crystal	symmetry	case	functional	remark	result	lab value
Li4BaSe2I2	P4/mmm	-	BLYP+D3	doubtful: it includes the strain energy of another functional's geometry	ΔEf -1.67 eV atom⁻¹	-
AuSb2	Pa-3	-	BLYP	-	density of states N(E) averaged over approximately EF ± 0.4 eV 0.423 states/eV per atom	-
trigonal In₄TeSe₂S	P3m1, No. 156	neutral missing Te atom, 32 atoms/cell	PBE+D3(BJ)	-	computed widest gap in the density of states around EF 0.372 eV; computed E_LUMO − E_HOMO 0.372 eV	-
LiPd2Sb	Fm-3m	(110) surface, 6.8 Å film	WC	-	work function Φ 4.14 eV	-
orthorhombic Ni₂Cu₃	Immm, No. 71	(001) surface, film 12.4 angstroms in thickness	optB88-vdW	-	computed energy band gap 0.00 eV	-
cubic Pb₄TeS₃	Pm-3m, No. 221	-	GGA-PBE	-	volume per atom 29.3 Å^3/atom	-
Ga5PAs4	I-4	Sn substituting for Ga (next to 3 As and 1 P), 1 in 15	GGA-PBE	doubtful	substitution energy 1.32 eV	-
YAs	I4/mmm	-	GGA-PBE	-	ρλ figure of merit for c-axis transport 66.32 10⁻¹⁶ Ω m²	-
GeIn2Te4	-	neutral In-on-Ge antisite in a sheet, 28-atom cell	r²SCAN	-	work function Φ 5.12 eV	-
Ir2Co	Immm	(100) surface, 4.0 Å film	PET-OMat-S (machine-learned potential)	-	E_surf 2.70 J/m^2	-
trigonal GeBi₂Sb₂Te₇	P3m1, No. 156	neutral missing Sb atom (site 1 of 2), 36 atoms/cell	rev-vdW-DF2	-	average outward displacement of the defect's nearest neighbors -0.076 Å; largest displacement magnitude among host-lattice atoms 0.158 Å	-
Cu	-	(111) surface, film 10.3 angstroms in thickness	GGA-PBEsol	-	work function Φ 5.00 eV	work function 4.89 eV (fcc, single crystal, (111) face)
monoclinic Mn₃ZnF₈	P2/m, No. 10	-	LDA+U	-	magnetic moment 1.25 μB per atom	-
triclinic Ge₆STe₅	P1, No. 1	Cu-for-Ge substitution (site 4 of 6), 1 in every 12 substituted	GGA-PBEsol	-	cell length a 4.181 Å; lattice parameter b 7.058 Å; cell length c 10.66 Å; average distance from the impurity site to the 6 nearest atoms 2.860 Å; lattice volume change on a per-atom basis -3.193 %	-
ilmenite-type MgGeO3	R-3	-	RPBE	doubtful: it includes the strain energy of another functional's geometry	ΔEf -1.89 eV atom⁻¹	MgGeO3 (phase not stated): formation enthalpy -1208.3 kJ/mol (298 K)
cubic BaSrZrTiO₆	F-43m, No. 216	-	GGA-PBEsol	-	cell length a 8.087 Å	-